DFT results

Task: estimate the PBEsol with the coupling to phonons result for cubic LaAl3 (space group Pm-3m).
Answer: Sommerfeld coefficient γ 5.49 mJ/(mol K²)

Q: What does PBEsol with the coupling to phonons give for trigonal LiPd2H2 (space group P-3m1)?
A: The Sommerfeld coefficient γ is 3.10 mJ/(mol K²).

Task: estimate the PBEsol with the coupling to phonons result for CaZrHg6 (space group Fm-3m).
Answer: Sommerfeld coefficient γ 27.47 mJ/(mol K²)

Task: estimate the PBEsol with the coupling to phonons result for hexagonal RuB (space group P-6m2).
Answer: Sommerfeld coefficient γ 1.46 mJ/(mol K²)

Task: estimate the PBEsol with the coupling to phonons result for WP (space group I41md).
Answer: Sommerfeld coefficient γ 4.41 mJ/(mol K²)

Task: estimate the PBEsol with the coupling to phonons result for orthorhombic MgIn2Te3 (space group Immm).
Answer: Sommerfeld coefficient γ 6.26 mJ/(mol K²)

Q: What does PBEsol with the coupling to phonons give for cubic LiScZrRu (space group F-43m)?
A: The Sommerfeld coefficient γ is 9.33 mJ/(mol K²).

Task: estimate the PBEsol with the coupling to phonons result for cubic Zr3Zn (space group Pm-3m).
Answer: Sommerfeld coefficient γ 9.74 mJ/(mol K²)

Task: estimate the PBEsol with the coupling to phonons result for cubic Li2As (space group Fm-3m).
Answer: Sommerfeld coefficient γ 11.30 mJ/(mol K²)

Q: What does PBEsol with the coupling to phonons give for cubic SrRhH3 (space group Pm-3m)?
A: The Sommerfeld coefficient γ is 2.54 mJ/(mol K²).

Q: What does PBEsol with the coupling to phonons give for orthorhombic BaPtCd2 (space group Cmcm)?
A: The Sommerfeld coefficient γ is 6.97 mJ/(mol K²).

Q: What does PBEsol with the coupling to phonons give for Sc2MoC2N (space group P-3m1)?
A: The Sommerfeld coefficient γ is 10.83 mJ/(mol K²).